Task: estimate the ωB97M-V//ωB97X-D3(BJ) result for gaseous GeClBr2 (name: dibromochlorogermyl radical).
Answer: Br 4p contribution to the orbital from which the electron is removed in vertical ionisation 37 %, Ge 4p contribution to the orbital from which the electron is removed in vertical ionisation 24 %, Ge 4s contribution to the orbital from which the electron is removed in vertical ionisation 22 %, Cl 3p contribution to the orbital from which the electron is removed in vertical ionisation 14 % and √⟨r²⟩ of the orbital emptied upon vertical ionization 2.1 Å

Q: What does ωB97M-V/SMD//B3LYP-D4 with no outer waters give for the VO(O₂)₂(OH)²⁻ ion in water solution (roughly pentagonal pyramidal, singlet, ligand bound by 4 O; ligand, in any protonation state: peroxide)?
A: The lowest Wiberg bond order from V to the ligand's O is 0.64, the highest Wiberg bond order from V to the ligand's O is 0.66, the Wiberg bond order between V and the oxo ligand is 1.83 and the Wiberg index W_V–OH is 0.55.